Computed values

At the hybrid DFT (HSE06) level, Ba_Hf-Nb_Hf in monoclinic hafnium(IV) oxide (charge -2, spin 1/2, about C1 symmetry, nucleus: Nb with 7 O at 1.92 to 2.38 Å, part of the defect and with the most spin) (remark: not checked against measurements) shows a quadrupole coupling eQVzz/h of ⁹³Nb of -104 MHz and a field-gradient asymmetry η of 0.54.